First-principles data

| crystal | space group | system | theory | remark | result |
|---|---|---|---|---|---|
| gaseous Pb(OH) | - | name: hydroxolead | binary-encounter-Bethe (BEB) theory on Hartree-Fock orbitals with an ωB97M-V threshold | not checked against measurements; too low, as an outer core shell is left out | ionization rate constant K$_{iz}$ for Maxwellian electrons at T$_{e}$ = 2 eV 8.3e-16 m³/s; ionization rate constant K$_{iz}$ for Maxwellian electrons at T$_{e}$ = 3 eV 3.9e-15 m³/s; ionization rate constant K$_{iz}$ for Maxwellian electrons at T$_{e}$ = 5 eV 1.6e-14 m³/s; ionization rate constant K$_{iz}$ for Maxwellian electrons at T$_{e}$ = 10 eV 5.8e-14 m³/s |
| cobalt disilicide | Fm$\bar{3}$m | fluorite-type structure, in uniaxial strain normal to (110), lateral lattice held | GGA-PBEsol | not checked against measurements; in r2SCAN an instability sets in before the peak | σ$_{ideal}$ (uniaxial strain, first true-stress peak) 32.5 GPa; engineering tensile strain at peak stress 24 % |
| the gas-phase addition VOCl3 + SiH4 → V(SiH3)(OH)Cl3 | - | - | ωB97M-V//ωB97X-D3(BJ) | not checked against measurements; a species has a lower, rearranged form | molar reaction enthalpy Δ$_{r}$H at T = 298 K 67.8 kJ mol⁻¹; Gibbs free energy of the products relative to the reactants at 100 °C and 1 bar 110.0 kJ mol⁻¹; Gibbs free energy of the products relative to the reactants at 200 °C and 1 bar 121.7 kJ mol⁻¹; Gibbs free energy of the products relative to the reactants at 300 °C and 1 bar 133.1 kJ mol⁻¹; Gibbs free energy of the products relative to the reactants at 400 °C and 1 bar 144.4 kJ mol⁻¹ |
| aqueous cleavage of the B-O bond of B(OH)2-OSi(OH)3 (a cluster model of borosilicate glass) by water (helped by H2PO4⁻) | - | associative attack at 1 molar etchant, with 3 more water molecules included explicitly | PBE0-D3(BJ)/SMD//B3LYP-D4 | this method missed its lab check; the change with temperature is unreliable | log10 of the per-bond transition state theory rate in s⁻¹ at 80 °C in 1 M etchant 7.6; log10 of the per-bond transition state theory rate in s⁻¹ at 160 °C in 1 M etchant 6.5 |
| wurtzite GaN with In on 50% of the cation sites | - | stress-free, one quasi-random Ga24In24N48 cell | GGA-PBEsol | not checked against measurements; the gap is narrow, which makes responses unsure | open-circuit longitudinal sound velocity along the c axis 6.63 km s⁻¹ |
| α-cristobalite SiO$_{2}$(101) with 4.9 single Si-OH groups per nm² | - | reaction La-O-H* + HfCl4 → La-O-HfCl3* + HCl (next cycle's ligand exchange; following O-H* + LaCp3 → O-La(C5H5)2* + CpH and then O-La(C5H5)2* + H2O → O-La(C5H5)(OH)* + CpH and then O-La(C5H5)(OH)* + H2O → O-La(OH)2* + CpH; the grafted La is bonded to two O and two OH of the surface), lateral cell area of 1.63 nm² | transition-state theory on HSE06-D3(BJ)//r2SCAN+rVV10 | r2SCAN+rVV10 missed its lab check on barriers; a higher saddle may lie on the way; a lower path may exist; other bonds change too; the products lie above the transition state; the reference surface relaxed to a lower form | log10 of the rate constant in s⁻¹ from the adsorbed state at 100 °C -12.5; log10 of the rate constant in s⁻¹ from the adsorbed state at 200 °C -7.1; log10 of the rate constant in s⁻¹ from the adsorbed state at 300 °C -3.5; log10 of the rate constant in s⁻¹ from the adsorbed state at 400 °C -1.0 |
| CH$_{3}$CHCH$_{2}$ adsorbate on PtSi(011) with Si termination, indexed with axes b < a < c | - | - | rev-vdW-DF2 | - | change in zero-point energy upon adsorption 0.06 eV; net atoms-in-molecules (AIM) charge of the adsorbate -1.11 e; ΔWF on adsorption, 1.58 nm² per adsorbate -0.36 eV; largest harmonic frequency of the adsorbed species 2996 1/cm |
| 2×1-reconstructed (100) face of silicon with one hydrogen atom chemisorbed on every dimer atom | - | band of the symmetric C-H stretch of CH3 bonded to C (one mode per cell) at the reacting site after the step Si-H* + Si(nPr)Cl3 → Si-Si(nPr)Cl2* + HCl, A$_{cell}$ = 1.2 nm² | GGA-PBEsol | not checked against measurements; the product may have lower forms; rough, from few k-points | per-cell infrared absorption intensity summed over x and y in the surface plane 21 km/mol |
| a-WO$_{3}$ surface (4.1 OH nm⁻²) representing the native oxide of tungsten | - | inhibitor layer of aniline (bound by aniline + OH* → C6H6N* + H2O), slab cell with a surface area of 1.46 nm² | r2SCAN+rVV10 | this method missed its lab check on layers' densities and losses; one patch of a glass that a learned potential made; this layer may not form | saturation density of molecules, until sites are exhausted or further molecules bind over 0.5 eV more weakly than the first 2.7 molecules per nm² |
| the gas-phase dissociation HfBr3⁺ → HfBr2 + Br⁺ | - | - | ωB97M-V//ωB97X-D3(BJ) | not checked against measurements; spin-contaminated | fragmentation energy at 0 K 8.37 eV |
| Li–Fe pair (neutral atoms, isolated) | - | lowest state found, E(AB) − E(A) − E(B) | scalar-relativistic LDA | not checked against measurements | energy relative to the separated atoms at R = 1.3 Å 2.257 eV; energy relative to the separated atoms at R = 1.4 Å 1.158 eV; energy relative to the separated atoms at R = 1.5 Å 0.378 eV; energy relative to the separated atoms at R = 1.6 Å -0.243 eV; energy relative to the separated atoms at R = 1.8 Å -1.108 eV; energy relative to the separated atoms at R = 2 Å -1.540 eV |
| aqueous species Mn(NH$_{3}$)$_{2}$(H$_{2}$O)$_{4}$²⁺ | - | octahedral, S = 5/2 | ωB97M-V/SMD//B3LYP-D4 with no outer waters | - | Wiberg bond index between Mn and coordinated ammonia 0.20; WBI_min(Mn–OH2) 0.13; Mn–H₂O Wiberg bond order (highest value) 0.14 |